Simulation summary

r²SCAN predicts that Zr2TlC MAX phase has an averaged Zr self-IFC of 223 N/m, an averaged Tl self-IFC of 78 N/m and an averaged C self-IFC of 203 N/m.
r²SCAN predicts that trigonal GeSi3O8 (P3_221, no. 154) has a maximum thickness-shear electromechanical coupling coefficient k² of 2.9 %, a maximum e31,f of a clamped film of 0.26 C/m2 and a maximum piezoelectric energy-harvesting figure of merit (FOM) of 1.5 GPa.
r²SCAN predicts that rhombohedral BaCa6V4O17 (R-3m, no. 166) (remark: without LO-TO splitting) has a highest-frequency Γ mode without LO–TO splitting of 919 cm⁻¹.
When RuPSe (P21/c) is measured, the density is 7.14 g/cm³ (arsenopyrite type, 298 K, X-ray density). r²SCAN gives monoclinic RuPSe (P2_1/c, no. 14) an energy above the hull (EAH) of 157 meV per atom, a cohesive energy per atom of 4.61 eV per atom and a density ρ of 7.12 g/cm³.